Simulation summary

Within DFT (r2SCAN), Ni2 Pt1 Rh21 in Immm is found to have a mean atomic volume of 14 A^3/atom.